First-principles data

Al3Ni [Pnma], interstitial N next to a vacancy of Al, vacancy on the 8d Al site
functional: PBEsol + defect scattering theory
remark: not checked against measurements; only metastable, as the same atoms are lower as a pair
orientationally averaged specific residual resistivity (dilute limit): 44.0 μΩ cm per at.%

CoSi<sub>2</sub> [#225], In on Si's site near Si on Co's site
functional: RPBE + defect scattering theory
remark: not checked against measurements
residual resistivity increase per at.% of defects, dilute limit: 8.47 μΩ cm per at.%

NiSi<sub>2</sub> [#225], P on Si's site near Si on Ni's site
functional: LAK + defect scattering theory
remark: not checked against measurements; the real crystal may never be dilute in its defects
residual resistivity increase per at.% of defects, dilute limit: 22.6 μΩ cm per at.%

TiSi<sub>2</sub> [#63], N at an interstitial site next to a Ti vacancy defect (N<sub>i</sub>–Vac<sub>Ti</sub>)
functional: PBEsol + defect scattering theory
remark: not checked against measurements
orientationally averaged specific residual resistivity (dilute limit): 78.1 μΩ cm per at.%